First-principles data

According to RPBE at r2SCAN's lattice, the magnesium-hydrogen pair (Mg_{Si}–H_{i}) in α-quartz silicon(IV) oxide (P3_221) (charge -1, C1 symmetry, local vibrational mode: the highest of 3, mainly a stretch of O-H) has a harmonic wavenumber for a supercell of 72 lattice sites with single-k-point sampling of 3548 cm⁻¹.